Computed values

CaAgRuF6 (P4_2nm, no. 102) was studied in DFT (r2SCAN), where its net moment equals 0.1 μB/atom.
Within DFT (r2SCAN), NiCu (R-3m) is found to have a net moment of 0.0 μB/atom.
Within r2SCAN+U+rVV10, Ag5CuBr8 (I-4) is found to have a net moment of 0.1 μB/atom.
Within r2SCAN+U, CuMn3Cr2(PO4)6 (P1, no. 1) is found to have a net moment of 0.0 μB/atom.
Within DFT (r2SCAN), Ta3CrGa2C2 (P3m1, no. 156) is found to have a net moment of 0.0 μB/atom.
La2BiNiO6 (P2_1/c, no. 14) was studied in r2SCAN+U, where its net moment equals 0.1 μB/atom.
ZnIn2CrO6 (P1, no. 1) was studied in r2SCAN+U, where its net moment equals 0.2 μB/atom.
SrFe2(P2O7)2 (P-1, no. 2) was studied in r2SCAN+U, where its net moment equals 0.0 μB/atom.
Within DFT (r2SCAN), Cr3Mn2Ga2 (R-3m) is found to have a net moment of 0.0 μB/atom.
Within r2SCAN+U, Rb4CdNp3O12 (Im-3m) is found to have a net moment of 0.0 μB/atom.
Within DFT (r2SCAN), CeCoPH (P4/nmm, no. 129) is found to have a net moment of 0.0 μB/atom.
Within r2SCAN+rVV10, blue vitriol (CuSO4·5H2O) is found to have a net moment of 0.0 μB/atom.